Zn4SSe3 in Pm; CAM-B3LYP (remark: doubtful: it includes the strain energy of another functional's geometry); relative energy vs. Pmn21 ordering: 3.180 meV/atom
Mg2Y3Sn in P-3m1; rSCAN; density of states within about 0.2 eV of the Fermi energy: 0.608 states/eV per atom